CH₃CH(ads) → CH₂CH(ads) + H(ads) on the Ru(101̄1) surface was studied in harmonic transition-state theory on rev-vdW-DF2 (remark: this method missed its lab check on barriers), where its log10 of the rate constant of the forward reaction in s⁻¹ at 200 °C equals 9.7, its log10 of the rate constant of the forward reaction in s⁻¹ at 300 °C equals 10.2, its log10 of the rate constant of the forward reaction in s⁻¹ at 400 °C equals 10.5 and its log10 of the reverse rate constant in s⁻¹ at 300 °C, per site at unit coverages equals 7.5. Within ωB97M-V//r2SCAN+rVV10, AlMe2Cl adsorbed on a free monolayer of WSe2 (coverage 0.66 per nm², intact) (remark: not checked against measurements) is found to have an adsorption energy relative to ½ [AlMe2Cl]2 of 0.04 eV. AuBe₅ (space group F4̄3m) (r2SCAN-relaxed structure) was studied in GGA-PBEsol, where its ρλ at constant λ equals 13.3 ×10⁻¹⁶ Ω m². Within CCSD(T)//ωB97X-D3(BJ), the gas-phase ligand exchange TiF4 + Al(CH3)3 → Ti(CH3)F3 + Al(CH3)2F (remark: not checked against measurements; its basis overbinds saddles with such heavy atoms, so the barrier is probably too low) is found to have a H(TS) − ΣH(isolated starting reactants) at 298 K for step 2 of 2 on the singlet path of -54.8 kJ mol⁻¹. Within r2SCAN-D4//PBE0-D3(BJ), the gas-phase reaction TaF4(NMe2) → TaHF4 + MeN=CH2 (remark: not checked against measurements) is found to have a ΔrH(298 K) of 220.3 kJ mol⁻¹. Within scalar-relativistic LDA, an isolated system of one neutral calcium atom and one neutral manganese atom (lowest-lying state found, central collision (b = 0), energy in the centre-of-mass frame) (remark: not checked against measurements) is found to have a closest-approach distance at 1000 eV of 0.4922 Å and a closest-approach distance at 3000 eV of 0.3296 Å. a single Ru atom adsorbed on the Cu(100) surface at a biaxial tensile strain of 1.5% was studied in RPBE (remark: the same calculation in r2SCAN+rVV10 missed its lab check on metal adatoms), where its adsorption energy referenced to the isolated gas-phase atom (negative if bound) equals -3.233 eV. Within binary-encounter-Bethe (BEB) theory on Hartree-Fock orbitals with an ωB97M-V threshold, gaseous S(OH)2 (name: dihydroxosulfur) (remark: not checked against measurements) is found to have a total electron-impact ionization cross section Q_ion(70 eV) of 6.65 Å², a total electron-impact ionization cross section Q_ion(100 eV) of 6.66 Å², a total electron-impact ionization cross section Q_ion(200 eV) of 5.52 Å², a total electron-impact ionization cross section Q_ion(500 eV) of 3.35 Å² and a total electron-impact ionization cross section Q_ion(1000 eV) of 2.06 Å². An In atom (with a share of the trapped electrons; neighbours O at 2.12, 2.17, 2.17 and 2.21 Å; nearest metal In at 2.84 Å; 3.59 Å from the defect) at interstitial H (charge -1; as a hydroxyl; nearest metals Ga at 2.6 Å, Ga at 2.6 Å, In at 2.8 Å, Ga at 3.1 Å and Ga at 3.1 Å) in In-Ga-O in the amorphous phase (In:Ga at. ratio 1:5) was studied in r²SCAN (remark: not checked against measurements; a learned potential made the glass; metals trap two of the electrons, and in HSE06 such forms are almost never as stable as charge +1; without the cell's charged background, about 0.2 eV higher per unit of positive charge; with the core hole its sign may differ), where its In 1s BE shift (initial state only) vs. mean In BE of the defect-free film equals -0.08 eV and its In 1s binding energy shift in the initial-state approximation, relative to the same atom without the defect equals 0.17 eV. The reaction O-H* + HfCp(NMe2)3 → O-Hf(C5H5)(NMe2)2* + HNMe2 (HfCp(NMe2)3 = (cyclopentadienyl)tris(dimethylamido)hafnium) at a full inhibitor layer of CF3COOH (bound by CF3COOH + OH* → C2O2F3* + H2O; 4.2 per nm²) on a-HfO₂ slab with 6.7 surface OH per nm² (surface cell area 1.19 nm², p = 10 Pa) was studied in transition-state theory on HSE06-D3(BJ)//r2SCAN+rVV10 (remark: not checked against measurements; an unconfirmed saddle; one patch of a glass that a learned potential made; with estimated vibrations), where its Arrhenius activation energy of the reaction from the adsorbed state at 250 °C equals 1.64 eV, its log10 of the first-order rate constant for reaction of the adsorbed species, in s⁻¹, at 250 °C equals -5.2 and its log10 of the probability of reaction per gas-surface collision at 250 °C equals -19.7. Within HSE06 ΔSCF on r2SCAN geometries, an O atom (neighbours In at 2.08 Å (which has 5 O), Ga at 2.11 Å (5 O), In at 2.18 Å (5 O), In at 2.25 Å (6 O)) in amorphous InGaZnO_x (In/Ga/Zn molar ratio 2/1/2) (undefected host, quenched structure no. 3) (remark: not checked against measurements; a learned potential made the glass) is found to have an O 1s core-level binding energy shift relative to the O average in the defect-free film of -0.14 eV. InI₃/hydroxylated α-Al₂O₃(0001), bridging OH density 15.3 nm⁻² (0.73 intact molecules per nm²) was studied in rev-vdW-DF2//r2SCAN+rVV10 (remark: not checked against measurements; counts from the monomer, though the vapour can be largely dimers), where its E_ads (negative for stable adsorption) equals -2.06 eV. Within scalar-relativistic r2SCAN, an isolated system of one neutral manganese atom and one neutral rhodium atom (lowest-energy electronic state found) is found to have a highest occupied orbital eigenvalue ε_H at 2 Å of -4.26 eV. gaseous TiCpCl3 (name: trichloro(cyclopentadienyl)titanium) was studied in ωB97M-V//ωB97X-D3(BJ), where its ΔE_relax (cation, neutral geometry → cation geometry) equals -0.37 eV and its energy of the relaxed anion relative to the anion at the neutral geometry equals -0.49 eV. Within PBE0-D3(BJ) on r2SCAN+rVV10 geometries, the reaction Si-Si + H2O → Si-OH + H-Si of one molecule with one Si-Si bond in amorphous Si₄₀O₇₀ (SiOₓ, x = 1.75) (at the bond giving the lowest saddle point located) (remark: barely checked against measurements; the glass is a bond-switching model; probably about 0.2 eV too low, to judge by coupled cluster on molecules) is found to have an E_TS − E(lowest state of the molecule beside the bond) of 2.16 eV. An O atom (bonded to 3 Ga; 3.63 Å from the defect) at an O vacancy (charge 0; the missing O was bonded to 1 In and 2 Ga; nearest metals Ga at 1.6 Å, Ga at 1.8 Å, In at 2.3 Å, Zn at 2.9 Å and Zn at 3.0 Å) in amorphous InGaZnO₄ was studied in r²SCAN (remark: such values missed their lab check; a learned potential made the glass), where its ¹⁷O QCC (C_Q) equals 5.09 MHz and its EFG asymmetry parameter η equals 0.36. a free-standing (001) slab of polar orthorhombic (Pca21) ZrO₂ with 6 cation layers (polar axis c, with 1 × (O added as a peroxide) on each face per 27 Å² cell, faces named by its polarization as cut) was studied in HSE06 on r2SCAN+rVV10 geometries (remark: not checked against measurements; the film left that phase as it relaxed, and what it became depends on the search; the k-mesh can miss a band edge), where its ionization potential (IP) on the positive-polarization side equals 7.62 eV, its ionization energy of the negative polar surface equals 7.75 eV, its electron affinity (EA) on the face with positive polarisation charge equals 2.84 eV, its electron affinity E_vac − E_C on the side with negative bound polarization charge equals 2.97 eV and its computed E_gap (counting any surface states) equals 4.8 eV. Within scalar-relativistic r2SCAN, an isolated system of one neutral krypton atom and one neutral indium atom (In → Kr (at rest), vs. E_lab, classical scattering on the repulsive part of V(r), lowest state found) (remark: not checked against measurements) is found to have a nuclear stopping cross section at 237 eV of 589 eV Å², a nuclear stopping cross section at 711 eV of 1090 eV Å², a nuclear stopping cross section at 2370 eV of 2040 eV Å² and a nuclear stopping cross section at 7111 eV of 3190 eV Å². An In-for-Si substitution in B31 NiSi was studied in GGA-PBEsol (remark: not checked against measurements), where its algebraically smallest eigenvalue of P_ij, the elastic dipole tensor (positive if the crystal expands) equals 9.2 eV, its intermediate eigenvalue of the elastic dipole tensor (positive for lattice expansion) equals 9.4 eV and its maximum eigenvalue of the elastic dipole tensor P_ij (positive = expansive) equals 11.5 eV. Within ωB97X-D3(BJ), gaseous GeMe(OH)3⁺ (doublet, cation of: trihydroxy(methyl)germane) is found to have a ZPE correction of 2.071 eV. Within rev-vdW-DF2, Na single atom on pristine 1H-phase TaS₂ monolayer, free-standing (as adsorbed) is found to have a q_Bader(Na) of 0.89 e, a μ_Na (Hirshfeld) of 0.00 Bohr magnetons, a total magnetization of 0 Bohr magnetons, a shortest Na-S distance of 2.76 Å and a shortest Na-Ta distance of 3.57 Å. Within scalar-relativistic MP2, an isolated system of one neutral helium atom and one neutral nitrogen atom (lowest-lying state found, central collision (b = 0), energy in the centre-of-mass frame) (remark: not checked against measurements) is found to have a closest-approach distance at 1000 eV of 0.1141 Å and a closest-approach distance at 3000 eV of 0.0506 Å. The reaction OH* + Hacac → acac* + H2O (Hacac = acetylacetone (enol)) on disordered RuO2 layer on Ru(0001), with 3.8 OH per nm² (a model of ruthenium's native oxide) (1.57 nm² cell, gas at 10 Pa) was studied in transition-state theory on optB88-vdW//r2SCAN+rVV10 (remark: r2SCAN+rVV10 missed its lab check on sticking probabilities; an unconfirmed saddle; its electronic state is in doubt; one patch of a glass that a learned potential made; with estimated vibrations), where its log10 of the net rate per site in s⁻¹ at 150 °C, for this reaction in the absence of competing ones equals 3.3, its log10 of the net rate per site in s⁻¹ at 250 °C, for this reaction in the absence of competing ones equals 2.4, its log10 of the net rate per site in s⁻¹ at 350 °C, for this reaction in the absence of competing ones equals 1.8 and its log10 of the net rate per site in s⁻¹ at 450 °C, for this reaction in the absence of competing ones equals 1.3. the decomposition of chemisorbed or physisorbed SiClCH₂CHCH₂ to surface-bound SiCH₂CHCH₂ and Cl on Co/Si-terminated CoSi(100) was studied in harmonic transition-state theory on optB88-vdW//rev-vdW-DF2 (remark: the same calculation in rev-vdW-DF2 missed its lab check on barriers; close to its periodic image, so may depend on the cell's size), where its log10 of the rate constant of the forward reaction in s⁻¹ at 200 °C equals 9.1, its log10 of the rate constant of the forward reaction in s⁻¹ at 300 °C equals 9.8, its log10 of the rate constant of the forward reaction in s⁻¹ at 400 °C equals 10.3 and its log10 of the reverse rate constant in s⁻¹ at 300 °C, per site at unit coverages equals 12.0. Within r²SCAN, the CsCl-type NiAl(110) / 7 atomic planes of Ta-terminated rock-salt TaN(111) / CsCl-type NiAl(110) junction (listed from the bottom up, matched at 8:11:8 surface cells, strained by up to 2.4%, each crystal's close-packed rows turned from the last one's by 8° then 8°) (remark: an idealized interface) is found to have a net Bader charge per unit area on the bottom NiAl layer of -1.6 e/nm², a net Bader charge per unit area of the TaN of 3.1 e/nm² and a net charge per unit area of the upper NiAl from Bader analysis of -1.6 e/nm². the gas-phase ion-pair formation e⁻ + As(OMe) → As⁻ + OCH3⁺ (rearranged) + e⁻ was studied in CCSD(T)//ωB97X-D3(BJ) (remark: not checked against measurements), where its thermochemical threshold at 0 K equals 9.08 eV. polar Pca2₁ HfO₂ with cation-site fractions of 3.12% Lu and 3.12% Ta (mechanically free, single SQS configuration Hf₃₀LuTaO₆₄, uniform polarization flip, spacer layers turn polar and polar layers turn into spacers) was studied in r2SCAN+rVV10 (remark: not checked against measurements), where its reaction energy of polarization switching, E_final − E_initial, without dopant rearrangement equals 0.1 meV per formula unit and its P_s along c (ΔP/2) equals 53.8 μC/cm2. An S atom (in ClOS; bonded to O and Cl) of reacted SOCl2 (split into ClOS (on Si) and Cl (on Si)) on (2×1)-reconstructed Si(100) surface with each dimer atom capped by one H (coverage = 0.85/nm2) was studied in r2SCAN on r2SCAN+rVV10 geometries (remark: other products may be lower; less sure, as electrons probably drifted into a level that the hole pulls down), where its final-state Bader charge of S, including the core-hole charge equals 0.71 e and its screening electrons gained by the adsorbate with the core hole (Bader count, which overstates charge transfer) equals 0.37. the gas-phase reaction MoO2Br2 + SiF(OH)(OSiH3)2 → MoO2(OSiF(OSiH3)2)Br + HBr (second reactant: a molecular model of a silanol beside a fluoride; surface modeled: silica) was studied in ωB97X-D3(BJ), where its Mo–O internuclear separation for the new bond in the first-listed product equals 1.85 Å, its BO_Mayer(Mo–O) of the new bond in product 1 equals 0.87, its Hirshfeld charge of Mo in the first product equals 0.93 e, its distance between the newly bonded H and Br atoms in the second product equals 1.42 Å and its Mayer bond order of the new H-Br bond in the second product equals 0.99. Within transition-state theory on optB88-vdW//r2SCAN+rVV10, MoCl5 adsorbed on a full inhibitor layer of dichlorodimethylsilane (bound by SiMe2Cl2 + H* → SiC2H6Cl* + HCl; 2.8 per nm²), less one molecule per cell, on a-SiO₂ slab with 4.1 surface OH per nm² (surface cell area 1.45 nm², p = 10 Pa) (remark: not checked against measurements; one patch of a glass that a learned potential made; the slab has a lower form; with estimated vibrations) is found to have a log10 of the equilibrium fractional coverage by the intact molecule at 400 °C, ignoring reactions of -7.1. Within ωB97X-D3(BJ), the transition state of the gas-phase protolysis Rh(CH2CHCH2)3 + CH3OH → Rh(CH2CHCH2)2(CH3O) + CH3CHCH2 (singlet path) is found to have a r_Rh–C (breaking bond) of 2.30 Å, a Mayer bond order for the Rh-C bond being cleaved of 0.71, a r_H–O (breaking bond) of 1.27 Å, a Mayer bond order for the H-O bond being cleaved of 0.36, a bond-forming Rh···O distance of 2.13 Å and a MBO(Rh···O) for the bond being formed of 0.41. Within ωB97X-D3(BJ), gaseous RhS (name: rhodium monosulfide) is found to have a r(Rh-S) of 2.044 Å.